TaNbO5 [#8] by GLLB-SC => hole mass (harmonic mean over directions) 1.354 m_e